{"formula": "Ag3Fe3Sc2O3F12", "sg": "R32", "xc": "HSE06", "calculated energy band gap [eV]": 2.5}
{"formula": "tetragonal Cr2Ir3Ti", "sg": "P4/mmm", "xc": "r2SCAN", "magnetization M [Bohr magnetons per atom]": 0.6}
{"formula": "Ni2GeTe5", "sg": "P21/m", "xc": "r2SCAN+rVV10", "mean atomic volume [Å³ per atom]": 24}
{"formula": "orthorhombic CrGaNV", "sg": "Pnma", "xc": "r2SCAN", "largest atom-resolved magnetic moment [Bohr magnetons]": 2.26, "μ_0M_s [T]": 0.00, "unsigned degree of spin polarisation at E_F [%]": 0.00, "energetic preference for ferromagnetism over the lowest-lying alternative ordering [meV per magnetic atom]": -59}
{"formula": "monoclinic Ir2MoO7", "sg": "P21", "xc": "r2SCAN+rVV10", "ΔH_f [eV per atom]": -1.4}
{"formula": "tetragonal AlFe2Ir4Mg", "sg": "P4/mmm", "xc": "r2SCAN", "bulk modulus B [GPa]": 232}
{"formula": "orthorhombic CaN2NiSn", "sg": "Pnma", "xc": "the learned potential PET-OMATPES, at its own relaxed structure and not DFT's", "mean atomic volume of the MLFF-optimized structure [Å³ per atom]": 15.41, "MLIP formation energy (MLIP-relaxed structures) [eV per atom]": -0.188, "ML-potential decomposition energy (negative if stable, all structures relaxed with the same potential) [meV per atom]": 313}
{"formula": "orthorhombic Al2O4V", "sg": "Pmmn", "xc": "r2SCAN+U", "calculated energy band gap [eV]": 1.0}
{"formula": "tetragonal AgGeSn2Ta2TiZn", "sg": "P4", "xc": "r2SCAN", "mean atomic volume [Å³ per atom]": 19}
{"formula": "monoclinic FeLa6Ru", "sg": "P21/m", "case": "double counting: fixed, bands: r2scan, kelvin: 600", "xc": "r2SCAN+DMFT at 600 K with a fixed double counting, paramagnetic", "DMFT-calculated electronic gap of the paramagnet [eV]": 0.0, "DMFT mass enhancement 1/Z": 1.11, "linear specific-heat coefficient γ (DMFT, per f.u.) [mJ/(mol K²)]": 19.7, "largest long-lived local moment of the paramagnet along a single axis from dynamical mean-field theory [Bohr magnetons]": 0.37, "largest single-axis instantaneous local moment from dynamical mean-field theory [Bohr magnetons]": 1.83}
{"formula": "rhombohedral B3CsF12Mg", "sg": "R-3", "case": "(2-1-13) slab", "xc": "r2SCAN", "remark": "perhaps lowered by a distortion", "surface formation energy [J m⁻²]": 0.2}
{"formula": "trigonal Ag4Te4W", "sg": "P-3m1", "xc": "r2SCAN+rVV10", "largest atom-resolved magnetic moment [Bohr magnetons]": 1.92, "μ_0M_s [T]": 0.00, "unsigned degree of spin polarisation at E_F [%]": 0.00, "energetic preference for ferromagnetism over the lowest-lying alternative ordering [meV per magnetic atom]": -7}
{"formula": "tetragonal CdPt2Th2", "sg": "P4/mbm", "xc": "r2SCAN", "bulk modulus B [GPa]": 120}
{"formula": "monoclinic CdCuO2", "sg": "C2/m", "xc": "PBEsol with ACBN0's U's", "average p-shell U value of the most electronegative anion from the ACBN0 functional [eV]": 3.3}
{"formula": "orthorhombic BFeGa", "sg": "Cmmm", "xc": "r2SCAN", "ΔH_f [eV per atom]": -0.1}
{"formula": "Fe6GeSi", "sg": "P4/mmm", "xc": "r2SCAN", "bulk modulus B [GPa]": 153}